When a (100)-oriented surface of IrBiSb [P2_1/c] (slab thickness = 18.3 Å) is calculated with HISS+SOC (remark: doubtful: it includes the strain energy of another functional's geometry), the surface energy per unit area is 0.93 J/m^2.
We ran PBEsol on the (100) surface of UAl4 [Imma] (6.5 Å film) (remark: not the ground state) and found that its surface energy per unit area is 1.46 J/m^2.
When a (010)-oriented surface of Sn5S6 [C2/m] (slab thickness = 5.6 Å) is calculated with optB86b-vdW (remark: doubtful: it includes the strain energy of another functional's geometry), the surface energy per unit area is 0.77 J/m^2.
We ran rev-vdW-DF2 on the (110) surface of TiNb2CN2 [I4/mmm] (8.7 Å film) (remark: doubtful: it includes the strain energy of another functional's geometry) and found that its surface energy per unit area is 1.79 J/m^2.
When a (10-10)-oriented surface of HfZr2C3 [P-3m1] (slab thickness = 14.2 Å) is calculated with r²SCAN, the surface energy per unit area is 3.93 J/m^2.
When a (110)-oriented surface of Cr3Pd2 [I4/mmm] (slab thickness = 7.8 Å) is calculated with MACE-MPA-0 (machine-learned potential), the surface energy per unit area is 1.48 J/m^2.
We ran EAM (force field) on a (100)-oriented surface of Ta2Ni3 [P4/nmm] (slab thickness = 7.8 Å) and found that its surface energy per unit area is 2.18 J/m^2.
When a (010)-oriented surface of WIrRh [P2_1/m] (slab thickness = 4.3 Å) is calculated with r2SCAN+SOC (remark: doubtful: it includes the strain energy of another functional's geometry), the surface energy per unit area is 2.55 J/m^2.
We ran PET-MAD-S 1.6 (machine-learned potential) on a (110)-oriented surface of CuSnSb [F-43m] (slab thickness = 11.4 Å) and found that its surface energy per unit area is 0.43 J/m^2.
We ran PBEsol on a (11-20)-oriented surface of Ta4CN3 [P-6m2] (slab thickness = 4.4 Å) and found that its surface energy per unit area is 3.40 J/m^2.
When a (010)-oriented surface of Mg4La2PtPd [Amm2] (slab thickness = 4.3 Å) is calculated with r2SCAN+D3(BJ)+SOC (remark: doubtful: it includes the strain energy of another functional's geometry), the surface energy per unit area is 1.05 J/m^2.
We ran optB88-vdW on the (100) surface of Cs2CdAsH [P21/m] (14.5 Å film) (remark: doubtful: it includes the strain energy of another functional's geometry) and found that its surface energy per unit area is 0.23 J/m^2.
We ran rev-vdW-DF2 on a (100)-oriented surface of Zr4Ru [I4/m] (slab thickness = 11.7 Å) (remark: doubtful: it includes the strain energy of another functional's geometry) and found that its surface energy per unit area is 2.12 J/m^2.
We ran r²SCAN on a (101)-oriented surface of VMo4Si3 [I4/mcm] (slab thickness = 4.3 Å) and found that its surface energy per unit area is 2.38 J/m^2.
When a (001)-oriented surface of Ni2AuGa [Pmma] (slab thickness = 12.3 Å) is calculated with MACE-MPA-0 (machine-learned potential), the surface energy per unit area is 1.46 J/m^2.
We ran r²SCAN on a (10-11)-oriented surface of Pd2CuIn4 [R-3m] (slab thickness = 7.3 Å) and found that its surface energy per unit area is 0.75 J/m^2.
We ran PBEsol on a (100)-oriented surface of YInSe3 [P2_1/m] (slab thickness = 7.0 Å) and found that its surface energy per unit area is 0.21 J/m^2.
We ran r2SCAN+D3(BJ) on a (001)-oriented surface of LaPdGe2 [Cmcm] (slab thickness = 8.8 Å) and found that its surface energy per unit area is 1.21 J/m^2.
When a (10-10)-oriented surface of Al2GaB3N6 [P31m] (slab thickness = 8.6 Å) is calculated with r²SCAN, the surface energy per unit area is 1.01 J/m^2.
When a (100)-oriented surface of ErOs2Si2 [I4/mmm] (slab thickness = 4.1 Å) is calculated with SCAN+rVV10 (remark: doubtful), the surface energy per unit area is 2.49 J/m^2.
When a (10-10)-oriented surface of Hf6PtSe2 [P-62m] (slab thickness = 12.8 Å) is calculated with r²SCAN, the surface energy per unit area is 1.21 J/m^2.
We ran PBEsol on a (001)-oriented surface of SrPt2Zn4 [P4_2/mnm] (slab thickness = 10.3 Å) and found that its surface energy per unit area is 1.25 J/m^2.
When a (110)-oriented surface of V4Fe5Al [P4/mmm] (slab thickness = 4.0 Å) is calculated with PBEsol (remark: doubtful), the surface energy per unit area is 2.65 J/m^2.
When a (110)-oriented surface of Mg4Pd5Cu [P4/mmm] (slab thickness = 8.9 Å) is calculated with HSE06 (remark: doubtful: it includes the strain energy of another functional's geometry), the surface energy per unit area is 1.18 J/m^2.